Simulation summary

NbSi3C4 (P3m1) by GGA-PBEsol → frequency of the lowest Γ-point optical mode (negative values denote imaginary frequencies) 88.40 cm^-1
SrCdF4 (R-3m) by PET-MAD-S 1.6 (machine-learned potential) → frequency of the lowest Γ-point optical mode (negative values denote imaginary frequencies) 85.30 cm^-1
LiCuClBr (P3m1) by PET-MAD-S 1.6 (machine-learned potential) → frequency of the lowest Γ-point optical mode (negative values denote imaginary frequencies) 40.92 cm^-1
W3Mo4 (C2/m) by EAM (force field) → frequency of the lowest Γ-point optical mode (negative values denote imaginary frequencies) 139.7 cm^-1
GeSi2C2Sn (P3m1) by PET-OMat-S (machine-learned potential) → frequency of the lowest Γ-point optical mode (negative values denote imaginary frequencies) 78.97 cm^-1
AgCu (P3m1) by GGA-PBEsol → frequency of the lowest Γ-point optical mode (negative values denote imaginary frequencies) 56.52 cm^-1
Hf4PtCd (C2/m) by PET-OMat-S (machine-learned potential) → frequency of the lowest Γ-point optical mode (negative values denote imaginary frequencies) 23.41 cm^-1
WMo2S3Se3 (Cm) by PET-OMAD-S+D3(BJ) (machine-learned potential) → frequency of the lowest Γ-point optical mode (negative values denote imaginary frequencies) 99.08 cm^-1
TiMoN2 (P-3m1) by GGA-PBEsol → frequency of the lowest Γ-point optical mode (negative values denote imaginary frequencies) 234.6 cm^-1
CdMnTe2 (Pmn21) by GGA-PBE (remark: not the ground state) → frequency of the lowest Γ-point optical mode (negative values denote imaginary frequencies) 30.02 cm^-1
GaAlNP (P3m1) by PET-OMat-S (machine-learned potential) → frequency of the lowest Γ-point optical mode (negative values denote imaginary frequencies) 108.2 cm^-1
Ru3Ag (P4/mmm) by GGA-PBEsol → frequency of the lowest Γ-point optical mode (negative values denote imaginary frequencies) 113.6 cm^-1
ZrSiC2 (P63mc) by SevenNet-l3i5 (machine-learned potential) → frequency of the lowest Γ-point optical mode (negative values denote imaginary frequencies) 51.33 cm^-1
ordered Ag2Se0.5Te0.5 (Pc) by GGA-PBEsol → frequency of the lowest Γ-point optical mode (negative values denote imaginary frequencies) 33.27 cm^-1
CdHgPCl (R3m) by PBE+D3(BJ) → frequency of the lowest Γ-point optical mode (negative values denote imaginary frequencies) 30.64 cm^-1
MgFeF4 (Cmmm) by PET-OMat-S (machine-learned potential) → frequency of the lowest Γ-point optical mode (negative values denote imaginary frequencies) 63.07 cm^-1
CoAgAl2 (P4/mmm) by PET-OMat-S (machine-learned potential) → frequency of the lowest Γ-point optical mode (negative values denote imaginary frequencies) 81.31 cm^-1
In2CS (P3m1) by GGA-PBE → frequency of the lowest Γ-point optical mode (negative values denote imaginary frequencies) 64.10 cm^-1
MgCd4Se3Te2 (R3m) by GGA-PBEsol → frequency of the lowest Γ-point optical mode (negative values denote imaginary frequencies) 21.55 cm^-1
PdNiSi2 (Pmmn) by GGA-PBEsol → frequency of the lowest Γ-point optical mode (negative values denote imaginary frequencies) 96.58 cm^-1
Ta2W2Mo (Fmm2) by EAM (force field) → frequency of the lowest Γ-point optical mode (negative values denote imaginary frequencies) 60.94 cm^-1
CoNiCu2Al6 (P3m1) by PET-OMat-S (machine-learned potential) → frequency of the lowest Γ-point optical mode (negative values denote imaginary frequencies) 95.45 cm^-1
ordered In0.4Ga0.6As (C2) by PET-OMat-S (machine-learned potential) → frequency of the lowest Γ-point optical mode (negative values denote imaginary frequencies) 65.27 cm^-1
Sb2STe2 (R3m) by PBE+D3(BJ) → frequency of the lowest Γ-point optical mode (negative values denote imaginary frequencies) 52.01 cm^-1